DFT results

B₂MgS₄ in P4₂/m was studied in r²SCAN+rVV10, where its net magnetic moment μ equals 0.0 μB per atom.
An interstitial H atom in CaF2-type NiSi₂ was studied in r2SCAN, where its net cell magnetic moment change ΔM for one added H atom equals 0.00 μB.
Al₂Te₄Zr in R3m was studied in rev-vdW-DF2, where its enthalpy of formation equals -0.5 eV/atom.
Within r2SCAN, Co₆GeSc₁₂ in Im3̄ is found to have a modulus of rigidity (G) of 43 GPa and an E-modulus of 109 GPa.
NdNb3O9 in Pna21 was studied in r2SCAN, where its enthalpy of formation equals -3.1 eV/atom.
Within r2SCAN, Hf6Zr2N in Fm-3m is found to have an enthalpy of formation of -0.4 eV/atom.
An interstitial H atom in ordered BeSn₀.₅Si₀.₅P₂ in I4̄ was studied in r²SCAN+rVV10, where its volume occupied by a single inserted H atom equals 7.4 Å3 and its net cell magnetic moment change ΔM for one added H atom equals 0.00 μB.
Cu3AsS4 in Pmn21 was studied in r2SCAN, where its volumetric mass density equals 4.52 g/cm³, its ΔE vs. competing phases equals 24 meV atom⁻¹ and its crystal binding energy relative to isolated atoms equals 3.57 eV/atom. Experiment gives Cu3AsS4 (Pmn21) a density of 4.4 g/cm³ (enargite, mineral, specific gravity).
Al₄As₁₁In₈Sb in Pm was studied in r²SCAN+rVV10, where its net magnetic moment μ equals 0.0 μB per atom.
Within r2SCAN, Ni₇Pt₄Te in Immm is found to have a volumetric mass density of 12.87 g/cm³, a ΔE vs. competing phases of 69 meV atom⁻¹, a crystal binding energy relative to isolated atoms of 4.87 eV/atom and a total density of states (TDOS) at E_F of 1.10 per eV per atom.
Within r²SCAN+rVV10, AsBF₄Hg₃S in P3m1 is found to have a calculated E_g of 2.6 eV.
Within r²SCAN+rVV10, CuS₂ in P4̄2₁m is found to have an enthalpy of formation of -0.2 eV/atom.
NbW4 in I4/m was studied in r2SCAN, where its average volume per atom equals 16 Å^3/atom.
Ti3C in R-3m was studied in PBEsol, where its average volume per atom equals 14 Å^3/atom.
Ag₂Al₂Be₃Te₈Zn in P1 was studied in HSE06, where its calculated E_g equals 2.5 eV.
Within r2SCAN, In₂O₁₂W₃ in P2₁3 is found to have a calculated E_g of 5.1 eV.